Simulation summary

formula & case & method & remark & non-dissociative adsorption energy (negative if bound) [eV] \\
\hline
a-SiO₂ slab with 4.1 surface OH per nm² & methoxo(methyl)bis(methylcyclopentadienyl)hafnium adsorbed on a full inhibitor layer of acetic acid (bound by AcOH + OH* → C2H3O2* + H2O; 3.4 per nm²), 1.45 nm² surface unit cell & ωB97M-V//r2SCAN+rVV10 & not checked against measurements; one patch of a glass that a learned potential made; the slab has a lower form & -0.98 \\
NH₂/NH-terminated amorphous Si₃N₄ (4.3 NH₂/nm², 4.3 NH/nm²) & N,N-dimethylaniline adsorbed, 1.16 nm² surface unit cell & rev-vdW-DF2//r2SCAN+rVV10 & not checked against measurements; one patch of a glass that a learned potential made; the reference surface relaxed to a lower form; the slab has a lower form & -0.71 \\